Simulation summary

hexagonal FeNb4Se8 (#194) by r2SCAN+rVV10 (remark: the magnetic order is undecided) → largest atomic magnetic moment 3.18 μ_B, volume magnetization μ_0M 0.00 T, absolute value of the spin polarization at E_F 0.00 %, min(E_non-FM) − E_FM -2 meV per magnetic atom